Within DFT (r2SCAN), Pb solute at the Σ5(210)[001] STGB in fcc Cu (lowest-energy site, one solute atom per 0.86 nm²) is found to have a closest Pb-Cu separation at the solute atom of 2.73 Å, a Bader charge on the Pb solute atom of 0.18 e and a Voronoi volume of the Pb solute of 15.2 Å^3.